Computed values

| Formula | System | Theory | Distance from central Cr to ligand C [Å] | Cr–P distance [Å] | Minimum C-Cr-C angle [°] | Widest C–Cr–C angle [°] | Smallest C–Cr–P bond angle [°] | max. bond angle C-Cr-P [°] |
|---|---|---|---|---|---|---|---|---|
| gaseous Cr(CO)4(PF3)⁻ | doublet, anion of: tetracarbonyl(trifluorophosphine)chromium | ωB97X-D3(BJ) | 1.872 | 2.079 | 89 | 169 | 95 | 97 |